Calculated properties

At the r2SCAN with spin–orbit coupling level, InNbFe₂ (P4/mmm, tetragonal) shows a Fe orbital magnetic moment (spin quantization axis along c) of 0.057 Bohr magnetons. At the r2SCAN+U shifted to the HSE06 gap level, HgCrF6 (P-1) shows a threshold energy for direct absorption of 1 per micrometer of 3.02 eV, a theoretical energy difference ΔE (absorption onset minus band gap) of 0.10 eV, a threshold energy for direct absorption of 10 per micrometer of 3.28 eV, an absorption coefficient at 589 nm from direct transitions of 0.00 per μm and an ideal solar cell efficiency for a 0.5 μm thick absorber with direct absorption only of 3.2 %. According to GW (G0W0 from r2SCAN), Ag2W2O7 (P-1) has a theoretical bandgap of 3.2 eV. According to r2SCAN+rVV10, AuBiAg₂Cl₆ (P1, triclinic) has an absolute value of the nuclear quadrupole coupling constant of gold of 436 MHz and a highest NQR transition frequency for Au of 223 MHz. At the DFT-r2SCAN level, PbCsPO₄ (Pnma, orthorhombic) (calculated at 300 K) shows a lattice thermal conductivity κ_L of an individual 100 nm crystallite along the b axis of 1.1 W/m-K. At the r2SCAN with spin–orbit coupling level, EuSbO2Cl (Cmcm) shows a μ_orb of Eu (spins ∥ a) of -0.021 Bohr magnetons and a Eu orbital magnetic moment (spin quantization axis along c) of -0.021 Bohr magnetons. According to r2SCAN with spin–orbit coupling, CaCoPtGe2 (I-4m2) has a Co orbital magnetic moment (spin quantization axis along c) of 0.046 Bohr magnetons and a m_orb(Co) for M ∥ [1 −1 0] of 0.058 Bohr magnetons. At the DFT-r2SCAN level, Ni₁₂CoSb₃ (P4/mmm, tetragonal) shows an electric field gradient asymmetry η at the cobalt nucleus of 0.00.